Calculated properties

## diamond cubic Si, substitutional Mn, charge -1, spin 2, about Cs symmetry, nucleus: Si with 3 Si at 2.32 to 2.36 Å and 1 Mn at 2.43 Å, 2.43 Å from the atom with the most spin, mean of 2 alike
r2SCAN on HSE06 geometries results
remark: may be spin-contaminated; the isotropic part lacks core polarization
²⁹Si isotropic hyperfine coupling constant: 24.2 MHz
b(²⁹Si) (A∥ = a + 2b): 1.06 MHz

## Mo(cyclo[CCHCHCHCHCH])(C6H6) adsorbed on Si-terminated Mo3Si(110)
RPBE//rev-vdW-DF2 results
remark: the same calculation in rev-vdW-DF2 missed its lab check
reaction energy of formation from solid molybdenum, gaseous CH₄ and gaseous H₂: 15.17 eV

## Al(CH₃)₃(a) + WCl₅(a) → Al(CH₃)₃Cl(a) + WCl₄(a) on a W(110) surface
RPBE//rev-vdW-DF2 results
remark: this method puts whole depositions too far uphill; a bond is so stretched that an adsorbate may be little more than its pieces
reaction energy with each species adsorbed separately: -0.83 eV

## Cu (Fm-3m), cleavage through a sheet of Sb on Cu sites in the (111) plane, 4.52 Sb per nm² or 1 per 4 primitive cells of the plane, neutral cell, cut between atomic planes 2.06 Å apart, with Sb on the relaxed surface after cleaving
r²SCAN results
work function φ (of the face with Sb): 4.53 eV

## GaInZnO₄ (R3m, no. 160), Fe in an interstitial position
r²SCAN results
remark: the guest may have taken a host atom's site
Bader charge on Fe for defect charge state q = +3: 1.77 e

## Ru(CH₃)(CO)₂(a) → Ru(CH₃)(CO)(a) + CO(a) on the ruthenium (0001) surface
r2SCAN+rVV10//rev-vdW-DF2 results
remark: this method puts whole depositions too far uphill
reaction energy with each species adsorbed separately: -0.16 eV

## gas-phase reaction MoOCl4 + Si(NH2)(OSiH3)3 → MoO(NH2)Cl3 + SiCl(OSiH3)3, second reactant: a molecular model of an amino group on oxide; surface modeled: silicon oxynitride
PBE0-D3(BJ)//ωB97X-D3(BJ) results
remark: not checked against measurements
activation enthalpy at 298 K relative to the separated reactants on the singlet surface: 12.5 kJ/mol

## Hf₀.₅Zr₀.₅O₂ (polar orthorhombic, Pca2_1) co-doped with Y on 12.5% and Ce on 6.25% of cation sites, with charge-compensating vacancies on 3.12% of the O sublattice, 0 GPa, Hf₁₃Zr₁₃Y₄Ce₂O₆₂ quasirandom supercell, single configuration
GGA-PBEsol results
remark: not checked against measurements; the polar phase is strongly distorted; a more distorted form of the stress-free polar phase is lower
bulk modulus K (VRH): 205 GPa
G_VRH: 84 GPa

## gas-phase dissociative electron attachment e⁻ + InMe2(CH2SiMe3) → InMe(CH2SiMe3) + CH3⁻
B2GP-PLYP-D3(BJ)//ωB97X-D3(BJ) results
remark: not checked against measurements
thermodynamic threshold energy at 0 K: 2.68 eV

## superlattice built from repeated rutile TiO₂/GeO₂ (101) bilayers, period: 2 + 1 cation planes, stress: zero, space group: P21/c
GGA-PBEsol results
remark: not checked against measurements
lowest Γ-point optical phonon frequency (36-atom cell, no LO-TO splitting): 115 1/cm
highest zone-centre optical phonon frequency in the 36-atom cell without LO-TO splitting: 797 1/cm

## TaC (Fm-3m, no. 225), N in an interstitial position, lowest-energy site, N coordinated by 1 C, N from NH₃ with H₂ released
RPBE on rescaled r2SCAN geometries results
remark: not checked against measurements
solution energy without ZPE correction: 5.09 eV
impurity solution energy after r2SCAN zero-point correction: 4.73 eV

## monoclinic ZrO₂(-111), hydroxylated (4.5 bridging OH per nm²), HfCl4 adsorbed on a full inhibitor layer of butylphosphonic acid (bound by BuPO3H2 + OH* → PC4H10O3* + H2O; 4.5 per nm²), less one molecule per cell,, in-plane cell area 1.33 nm²
HSE06-D3(BJ)//r2SCAN+rVV10 results
remark: not checked against measurements; a better pose may have been missed; includes a rearrangement of the surface; the reference layer relaxed to a lower form
molecular ΔE_ads (negative for binding): -0.65 eV

## SiBrI(a) → SiBr(a) + I(a) on the Si-terminated (10-12) face of TaSi₂
harmonic transition-state theory on r2SCAN+rVV10//rev-vdW-DF2 results
remark: the same calculation in rev-vdW-DF2 missed its lab check on barriers
lg(k_fwd/s⁻¹) at 200 °C: 12.3
lg(k_fwd/s⁻¹) at 300 °C: 12.4
lg(k_fwd/s⁻¹) at 400 °C: 12.4

## gaseous ReH, name: rhenium monohydride
PBE0-D3(BJ)//ωB97X-D3(BJ) results
remark: not checked against measurements; includes a large, rough spin-orbit shift
anion VDE: 0.68 eV

## PH3 adsorbed on hydroxylated monoclinic HfO2(001), with 7.6 bridging OH per nm², coverage 0.95 per nm², intact
HSE06-D3//r2SCAN+rVV10 results
remark: not checked against measurements
adsorption energy E_ads (negative = exothermic): -0.63 eV

## amorphous InGaZnO_x (In/Ga/Zn molar ratio 1/2/1), O atom (bonded to 1 In and 3 Ga; to 1 In and 2 Ga without the defect; 3.99 Å from the defect) at an O vacancy (charge +2; the missing O was bonded to 3 Ga; nearest metals Ga at 2.5 Å, Ga at 2.7 Å, Ga at 3.3 Å, Zn at 3.3 Å and Zn at 3.4 Å)
r²SCAN results
remark: not checked against measurements; a learned potential made the glass; includes a lasting rearrangement of the glass; without the cell's charged background, about 0.2 eV higher per unit of positive charge; with the core hole its sign may differ
initial-state oxygen 1s core-electron binding energy minus its mean value in the film without defects: 0.12 eV
initial-state chemical shift of the O 1s XPS binding energy from the same atom's defect-free value: 0.31 eV